r2SCAN+rVV10 shifted to the HSE06 gap run on orthorhombic K1 Na1 Te1 in Pnma, orthorhombic finished: direct-transition absorption onset at α = 1 × 10⁴ cm⁻¹ = 2.98 eV, calculated energy difference ΔE (absorption onset minus band gap) = 0.09 eV, direct-transition absorption onset at α = 10 × 10⁴ cm⁻¹ = 3.92 eV, α_direct at λ = 589 nm = 0.00 per μm, ideal solar conversion efficiency of a 0.5 micron thick PV cell without phonon-assisted absorption = 4.9 %
r2SCAN shifted to the HSE06 gap+SOC run on RbNa2SbBr6 in R3 finished: direct-transition absorption onset at α = 1 × 10⁴ cm⁻¹ = 3.66 eV, calculated energy difference ΔE (absorption onset minus band gap) = 0.02 eV, direct-transition absorption onset at α = 10 × 10⁴ cm⁻¹ = 3.66 eV, α_direct at λ = 589 nm = 0.00 per μm, ideal solar conversion efficiency of a 0.5 micron thick PV cell without phonon-assisted absorption = 0.7 %
r2SCAN+rVV10 shifted to the HSE06 gap run on monoclinic Cd3(C4O4)2(OH)2 in C2/m, monoclinic finished: direct-transition absorption onset at α = 1 × 10⁴ cm⁻¹ = 4.01 eV, calculated energy difference ΔE (absorption onset minus band gap) = 0.68 eV, direct-transition absorption onset at α = 10 × 10⁴ cm⁻¹ = 4.37 eV, α_direct at λ = 589 nm = 0.00 per μm, ideal solar conversion efficiency of a 0.5 micron thick PV cell without phonon-assisted absorption = 0.3 %
r2SCAN shifted to the HSE06 gap run on BaSrGeO4 in P212121 finished: direct-transition absorption onset at α = 1 × 10⁴ cm⁻¹ = 6.03 eV, calculated energy difference ΔE (absorption onset minus band gap) = 0.20 eV, direct-transition absorption onset at α = 10 × 10⁴ cm⁻¹ = 6.77 eV, α_direct at λ = 589 nm = 0.00 per μm, ideal solar conversion efficiency of a 0.5 micron thick PV cell without phonon-assisted absorption = 0.0 %
r2SCAN shifted to the HSE06 gap run on orthorhombic Ga2 O9 Y4 in Pbcn, orthorhombic finished: direct-transition absorption onset at α = 1 × 10⁴ cm⁻¹ = 5.28 eV, calculated energy difference ΔE (absorption onset minus band gap) = 0.07 eV, direct-transition absorption onset at α = 10 × 10⁴ cm⁻¹ = 6.27 eV, α_direct at λ = 589 nm = 0.00 per μm, ideal solar conversion efficiency of a 0.5 micron thick PV cell without phonon-assisted absorption = 0.0 %
r2SCAN shifted to the HSE06 gap run on monoclinic H1 Li1 O6 V2 in C2/c, monoclinic finished: direct-transition absorption onset at α = 1 × 10⁴ cm⁻¹ = 4.60 eV, calculated energy difference ΔE (absorption onset minus band gap) = 0.11 eV, direct-transition absorption onset at α = 10 × 10⁴ cm⁻¹ = 4.71 eV, α_direct at λ = 589 nm = 0.00 per μm, ideal solar conversion efficiency of a 0.5 micron thick PV cell without phonon-assisted absorption = 0.0 %
r2SCAN+rVV10 shifted to the HSE06 gap run on Yb(IO3)3·2H2O in P-1 finished: direct-transition absorption onset at α = 1 × 10⁴ cm⁻¹ = 4.45 eV, calculated energy difference ΔE (absorption onset minus band gap) = 0.03 eV, direct-transition absorption onset at α = 10 × 10⁴ cm⁻¹ = 7.76 eV, α_direct at λ = 589 nm = 0.00 per μm, ideal solar conversion efficiency of a 0.5 micron thick PV cell without phonon-assisted absorption = 0.0 %
r2SCAN shifted to the HSE06 gap run on triclinic Lu4 O12 Zr3 in P-1, triclinic finished: direct-transition absorption onset at α = 1 × 10⁴ cm⁻¹ = 6.00 eV, calculated energy difference ΔE (absorption onset minus band gap) = 0.16 eV, direct-transition absorption onset at α = 10 × 10⁴ cm⁻¹ = 6.39 eV, α_direct at λ = 589 nm = 0.00 per μm, ideal solar conversion efficiency of a 0.5 micron thick PV cell without phonon-assisted absorption = 0.0 %